Calculated properties

| formula | space group | functional | result |
|---|---|---|---|
| orthorhombic La<sub>5</sub>Sn<sub>11</sub> | Immm, #71 | DFT (r2SCAN) | mean Bader charge (La) 1.36 e; mean Bader charge (Sn) -0.62 e |
| Au6Zn2Ge | C2/m | DFT (r2SCAN) | mean interband ε2 from 800 to 2500 nm 61 |
| rhombohedral CuAu<sub>2</sub>Zn<sub>4</sub> | R-3m, #166 | DFT (r2SCAN) | states at the Fermi level 0.27 per eV per atom |
| rhombohedral RbGdTeS | R3m, #160 | r2SCAN+rVV10 | nearest neighbours (Gd–S) 2.83 Å; nearest neighbours (Gd–Te) 3.09 Å; nearest neighbours (Rb–S) 3.38 Å |